Computed values

DFT-r2SCAN predicts that antipolar orthorhombic (Pbca) HfO2 with Al on 3.12% of the cation sites and F on 1.56% of the anion sites (stress-free, one quasi-random Hf31AlO63F cell) (remark: not checked against measurements) has a pseudocubic lattice parameter, shortest axis of 4.999 Å, a pseudocubic lattice parameter b<sub>pc</sub>, with a<sub>pc</sub> ≤ b<sub>pc</sub> ≤ c<sub>pc</sub> of 5.057 Å and a largest pseudocubic lattice parameter of 5.222 Å. r²SCAN ΔSCF on r²SCAN+rVV10 geometries predicts that a surface Si atom (bonded to O and 3 C; 1.4 Å below the surface's top heavy atom; one of 3 alike) of amorphous SiO2 with 2.1 OSiMe3 and 2.1 OH per nm² (remark: its lab check passed, but had no case like this; one small patch, and a learned potential made the glass; the surface is metastable, as it has a lower form) has a Si 2p3/2 ionization potential (IP, relative to vacuum, aligned to one experimental line) of 105.89 eV, a ΔBE(Si 2p3/2) vs. the substrate peak of -2.49 eV, an initial-state contribution to the Si 2p3/2 core-level shift relative to the substrate peak of -2.21 eV and a ΔBE_final(Si 2p3/2) vs. substrate peak of -0.28 eV. HSE06 at r²SCAN's lattice gives a magnesium atom occupying a silicon lattice site next to an oxygen atom occupying a nitrogen lattice site in beta-trisilicon tetranitride (P6<sub>3</sub>/m, No. 176) (charge -1, Cs symmetry, atom: the defect's O, with 2 Si and 1 Mg as neighbours) a largest wavenumber from the one-atom partial Hessian (rest of the lattice frozen) of 789 cm^-1. optB88-vdW//rev-vdW-DF2 gives the reaction AlH3Cl* + CoCl* → AlH2Cl* + CoHCl* on Al/Co-terminated CoAl(110) (remark: this method puts whole depositions too far uphill; the program warned about an electronic state) a ΔE<sub>rxn</sub> (species adsorbed separately) of -0.42 eV. PBE0-D3(BJ)//ωB97X-D3(BJ) predicts that the gas-phase dissociative ionization e⁻ + POF3 → PF3 + O⁺ + 2 e⁻ (remark: not checked against measurements) has a thermochemical onset at 0 K of 19.31 eV. ωB97M-V//r²SCAN+rVV10 gives the reaction [C5H13O2Si]* + Ru(EtCp)2 → EtCp* + [C5H13O2Si]Ru(EtCp)* (Ru(EtCp)2 = bis(ethylcyclopentadienyl)ruthenium) at a full inhibitor layer of trimethoxy(propyl)silane (bound by Si(nPr)(OMe)3 + H* → SiC5H13O2* + CH4O; 2.3 per nm²) on hydroxylated monoclinic ZrO2(-111), with 4.5 bridging OH per nm² (1.33 nm² cell) (remark: not checked against measurements; from a constrained structure, not a true saddle) an E<sub>TS</sub> − E(separated reactants) of 4.47 eV and a surface reaction barrier starting from the adsorbed state of 5.24 eV. PBE0-D3(BJ)//ωB97X-D3(BJ) predicts that dissociative electron attachment to gas-phase NbCl<sub>4</sub>(NCO) forming NCO⁻ and NbCl<sub>4</sub> (remark: not checked against measurements) has a thermochemical onset at 0 K of -0.24 eV. r²SCAN+rVV10 gives a wurtzite Al<sub>0.67</sub>Sc<sub>0.33</sub>N(0001) thin-film capacitor with its top and bottom Pt(111) electrodes shorted together (thickness 8 cation planes, cation-ordered alloy (zigzag chains of the less abundant cation), fcc-Pt strained in plane to the ferroelectric, atomically sharp interfaces, monodomain) (remark: not checked against measurements) a minimum principal strain of the electrode matched to the film (tensile positive) of 1.3 % and a maximum principal strain of the electrode matched to the film (tensile positive) of 1.8 %. BEEF-vdW on rescaled rev-vdW-DF2 geometries predicts that a substitutional Ni atom in the top layer of Pd(111) (remark: the same calculation in rev-vdW-DF2 missed its lab check on pure metals; magnetic, but relaxed without spin) has a formation energy of substitutional Ni with respect to elemental solid Pd and ferromagnetic bulk Ni of 0.36 eV. DFT-r2SCAN predicts that B at the Rh(111)/TaN(0001) coincidence interface with Ta-terminated WC-type TaN (solute coverage 1 atom per 1.00 nm², 16:13 coincidence cell, 13.9° rotation, TaN strained 1.5% and 1.5%) (remark: not checked against measurements; an idealized interface, with no sites tried inside the TaN; the host has moments that may be an artifact; the conductor would break within itself first) has a surface segregation energy of an interstitial solute from bulk Rh onto the Rh fracture surface (< 0 when bound) of -0.33 eV. ωB97M-V//ωB97X-D3(BJ) predicts that the gas-phase dissociative electron attachment e⁻ + AsMe2(iPr) → AsMe2 + iPr⁻ (remark: not checked against measurements) has a thermochemical onset at 0 K of 2.81 eV. binary-encounter-Bethe (BEB) theory on Hartree-Fock orbitals with an ωB97M-V threshold gives gaseous RuBr2(CO)2 (name: dibromodicarbonylruthenium) (remark: not checked against measurements; Hartree-Fock's electronic state may differ from DFT's) a Maxwellian electron-impact ionization rate coefficient at T<sub>e</sub> = 2 eV of 5.9e-16 m³/s, a Maxwellian electron-impact ionization rate coefficient at T<sub>e</sub> = 3 eV of 4.3e-15 m³/s, a Maxwellian electron-impact ionization rate coefficient at T<sub>e</sub> = 5 eV of 2.6e-14 m³/s and a Maxwellian electron-impact ionization rate coefficient at T<sub>e</sub> = 10 eV of 1.2e-13 m³/s. r²SCAN+rVV10 predicts that a vacuum-separated HfO<sub>2</sub> (100) slab containing 10 cation planes and constructed from the tetragonal structure (space group P42/nmc) (pristine surface, indexed using lattice parameters 3.6, 3.6 and 5.2 Å) (remark: not checked against measurements; it may have no barrier to the lower form; only metastable) has an effective coordination number in cation layer 1 from the surface, averaged over both faces of 5.7, an effective coordination number in cation layer 2 from the surface, averaged over both faces of 6.3, an effective coordination number in cation layer 3 from the surface, averaged over both faces of 7.1, an effective coordination number in cation layer 4 from the surface, averaged over both faces of 6.7 and an effective coordination number in cation layer 5 from the surface, averaged over both faces of 6.9. DFT-r2SCAN predicts that the polar Pca2₁ phase of ZrO<sub>2</sub> with 6.25 cat.% Sm and compensating vacancies on 1.56% of O sites (σ = 0, single SQS configuration, Zr<sub>30</sub>Sm<sub>2</sub>O<sub>63</sub>) (remark: not checked against measurements) has an ε<sub>∞</sub> (mean) of 4.97. HSE06-D3(BJ)//r²SCAN+rVV10 predicts that the etch step (*Si)SiH3 → *SiH + SiH2(g) (SiH2 leaving) on Si(111):H with one H per top Si (A = 1.15 nm² per surface cell) (remark: r2SCAN+rVV10 missed its lab check on desorption; a structure isn't fully relaxed) has a reaction energy to the separated products of 3.06 eV. B2GP-PLYP-D3(BJ)//ωB97X-D3(BJ) predicts that the gas-phase dissociation Ga(dmae) → Ga + dmae (dmae: 2-dimethylaminoethoxo) (remark: not checked against measurements) has a bond dissociation energy at 0 K of 4.62 eV. ωB97X-D3(BJ) gives gaseous GaI3 (name: gallium triiodide) a net Hirshfeld charge on the Ga atom of 0.32 e and a Hirshfeld charge per I atom of -0.11 e. TASK on r²SCAN+rVV10 geometries gives a zero-bias MIM junction of FE ZrO<sub>2</sub>(001) (Pca2_1) with Ta(110) on both sides (abrupt single-domain model, 8 cation planes across the film, bcc Ta lattice-matched to the film by strain, cubic fluorite as the polarization reference) (remark: not checked against measurements) an E<sub>⊥</sub> in the film (normal to the film plane, negative if opposing P) of 1.5 MV/cm. harmonic transition-state theory on optB88-vdW//rev-vdW-DF2 gives the reaction Ru(dmbd)(CO)3* → Ru(CO)3* + dmbd* on Ru(0001) precovered with 5.0 O per nm² (1.59 nm² cell, dmbd: 2,3-dimethylbutadiene) (remark: the same calculation in rev-vdW-DF2 missed its lab check on clean surfaces' barriers; the layer rearranges into a higher form than its reference, and a lower one may exist; a lower path may have been missed; only an estimate, as no saddle converged; may be too fast, as any rise to the separated fragments isn't counted; further bonds break past the saddle) a log10 of the forward rate constant in s⁻¹ at 200 °C of -9.9, a log10 of the forward rate constant in s⁻¹ at 300 °C of -6.0, a log10 of the forward rate constant in s⁻¹ at 400 °C of -3.3 and a log10 of the reactive sticking coefficient at 300 °C, neglecting site blocking by the layer of -2.6. optB88-vdW//rev-vdW-DF2 predicts that the reaction CH3NH2* → CH3NH* + H* on N-terminated ε-TaN(10-11) (remark: the same calculation in rev-vdW-DF2 missed its lab check) has an activation energy from the adsorbed reactant of 0.86 eV and an E<sub>TS</sub> relative to the gas-phase reactant of -1.08 eV. PBEsol on r²SCAN+rVV10 geometries predicts that rutile TiO2 with 1 Zn for Ti and 2 Ta for Ti in 8 formula units (lowest arrangement found, stress-free, space group Imm2, the ideal rutile cell's axes a ≤ b) (remark: this method missed its lab check) has an ε<sub>∞</sub>,aa of 6.65, an ε^∞_bb of 6.65 and a high-frequency relative permittivity parallel to the c axis of 7.40. DD-PBE0 + transition-state theory with r²SCAN prefactors gives interstitial hydrogen in amorphous indium gallium zinc oxide (In:Ga:Zn = 3:1:1) (168-atom supercell, sample 8) (remark: a learned potential made the glass; the activation energy is too high, to judge by measurements) an E<sub>a</sub> from an Arrhenius fit of the defect diffusivity over 100–400 °C, charge state +1 of 1.48 eV and a log10 of the diffusion prefactor in cm²/s (charge +1, 100 to 400 °C) of -0.4. r²SCAN+rVV10 predicts that the reaction HfCl4 → HfCl3* + Cl* (dissociative adsorption) on bare surface of amorphous Al<sub>2</sub>O<sub>3</sub> (lateral cell size 1.11 nm²) (remark: one patch of a glass that a learned potential made) has an equilibrium length of the product's newly created Hf-O bond of 2.12 Å and an equilibrium length of the product's newly created Cl-Al bond of 2.22 Å. r²SCAN with HSE06 band edges + a polaron self-interaction correction predicts that a strontium atom occupying a gallium lattice site in wurtzite gallium(III) nitride (remark: may be too deep; a charge may not be stable; the host's gap may be too narrow; this method missed its lab check) has a (0/−) defect level above the top of the valence band of 0.97 eV and a (0/−) defect level below the bottom of the conduction band of 2.24 eV. DFT-r2SCAN gives a lithium atom occupying a silicon lattice site in nickel monosilicide (Pnma, No. 62) (chemical-potential range limited by precipitation of the pure elements or by vacancies forming spontaneously, without other compounds as competing phases) (remark: not checked against measurements) a defect formation energy of dissolved Li, Ni-rich chemical potentials, bulk Li reference of -0.54 eV and a defect formation energy of dissolved Li, Si-rich chemical potentials, bulk Li reference of 0.41 eV. binary-encounter-Bethe (BEB) theory on Hartree-Fock orbitals with an ωB97M-V threshold gives gaseous SnH2Et2 (name: diethyldihydridotin) (remark: not checked against measurements) a total ionisation cross section σ<sub>ion</sub> for 10 eV electrons of 0.0973 Å², a total ionisation cross section σ<sub>ion</sub> for 12 eV electrons of 0.660 Å², a total ionisation cross section σ<sub>ion</sub> for 15 eV electrons of 2.28 Å², a total ionisation cross section σ<sub>ion</sub> for 20 eV electrons of 6.03 Å², a total ionisation cross section σ<sub>ion</sub> for 30 eV electrons of 11.3 Å² and a total ionisation cross section σ<sub>ion</sub> for 50 eV electrons of 15.3 Å². HSE06 on r²SCAN geometries predicts that a Zn atom (bonded to 3 O at 1.89 Å) in amorphous InGaZnO<sub>4</sub> with a low mass density of 5.24 g cm⁻³ (no defects, quench #4) (remark: such values missed their lab check; a learned potential made the glass) has a nuclear quadrupole coupling constant C_Q of ⁶⁷Zn of 56.2 MHz. ωB97M-V//ωB97X-D3(BJ) gives the gas-phase ion-pair formation e⁻ + SeBr4 → SeBr3⁺ + Br⁻ + e⁻ (remark: not checked against measurements) a thermochemical onset at 0 K of 5.70 eV. r²SCAN+rVV10 on rescaled r²SCAN geometries predicts that O at a vacancy trap on the Al sublattice of niobium trialuminide (I4/mmm, No. 139) (energetically most favorable Al site) (remark: not checked against measurements; includes the vacancy's move to another kind of site) has a base-10 logarithm of the number of vacancies per host atom needed to bind half of the oxygen atoms at 100 °C of -9.1, a base-10 logarithm of the number of vacancies per host atom needed to bind half of the oxygen atoms at 400 °C of -5.4 and a base-10 logarithm of the number of vacancies per host atom needed to bind half of the oxygen atoms at 800 °C of -3.7. RPBE on r²SCAN+rVV10 geometries gives one Y atom on free-standing graphene with a divacancy whose 4 rim atoms each carry one H (remark: not checked against measurements) a penetration barrier through the sheet from the landing site of 1.62 eV and a barrier to cross the sheet from its most stable binding site of 1.91 eV. DFT-r2SCAN gives Ru on Sr's site in cubic SrTiO3 (Pm-3m) (remark: this charge state isn't settled) a Bader charge of the Ru atom in charge state +4 of 2.12 e and a Bader charge of the Ru atom in charge state +2 of 1.78 e. ωB97M-V/SMD//B3LYP-D4 with 12 explicit outer waters gives the aqueous equilibrium [MoO2(HPO4)(OH)(H2O)2]⁻ ⇌ [MoO2(PO4)(OH)(H2O)]²⁻ + H2O + H⁺ (ligand, in any protonation state: phosphate) (remark: this method missed its lab check; the method's mean absolute error on like measurements is 1.6 log units) a pKa value at 25 °C of 5.7 and a standard Gibbs free energy of reaction at 25 °C of 32.3 kJ/mol.